DFT results

Compound	Functional	Closest atomic contact across the interface [angstrom]	Interface dipole barrier [eV]
MoP (101̄0)/Sb₂Se₃ (100)	r2SCAN+rVV10	2.33	0.972